Computed values

| Formula | Case | Theory | Remark | Difference in average electron barrier height of the two interfaces (polarization up minus down) [eV] |
|---|---|---|---|---|
| shorted capacitor of polar (Pca21) Hf0.5Zr0.5O2 (001) on Ti-ended TiN(111) and under Mo(110) | 8 cation planes thick, ordered alloy, rock-salt TiN and bcc Mo strained to fit the film, abrupt single-domain model, polarization counted from cubic fluorite | TASK on r2SCAN+rVV10 geometries | not checked against measurements | 0.45 |